| Formula | System | Theory | Si-O distance (bond to the leaving group) [Å] | Magnitude of the imaginary frequency [cm-1] |
|---|---|---|---|---|
| second transition state in the aqueous cleavage of the Si-O bond of Si(OH)F2-OSi(OH)3 (a cluster model of SiO2) by HF with H3PO4 | 3 further explicit waters, etchant at 1 mol/L, its parts already together, associative path; at this point: H transfer | B3LYP-D4/C-PCM | 1.890 | 447 |
| second transition state in the aqueous cleavage of the Si-O bond of SiF3-OAl(OH)2(H2O) (a cluster model of a silicate of Al) by H3PO4 | 3 further explicit waters, etchant at 1 mol/L, associative path; at this point: 2 H transfers | B3LYP-D4/C-PCM | 1.663 | 692 |